DFT results

Crystal	Space group	Theory	Result
FeMn3As2	Ibam, no. 72	DFT (r2SCAN)	g(EF) 0.31 per eV per atom
PuCrK2S4	P2/m, no. 10	DFT (r2SCAN)	magnitude of the Cr spin magnetic moment with spin-orbit coupling 3.04 μ_B; magnitude of the Pu spin magnetic moment with spin-orbit coupling 4.44 μ_B; net μ_spin (SOC) 7.84 μB per formula unit
RuPbF6	P-1, no. 2	DFT (r2SCAN)	effective density of states in the valence band at 300 K 1.5e+20 per cm³; energy separation to the next valence band of the same spin 2.72 eV; splitting between the highest spin-up and highest spin-down valence states 0.65 eV
VSrI4	C2/m, no. 12	r²SCAN+U+rVV10	valence-band hole effective mass at an angle of 3° to c 3.1 m_e; mh* (∥ b) 3.3 m_e; hole effective mass at 3° from the normal to the bc plane 16 m_e